Simulation summary

Y3Zn2Ga9 in Immm by r2SCAN => B_0 82 GPa
Co3Si in P6_3/mmc by r2SCAN => B_0 216 GPa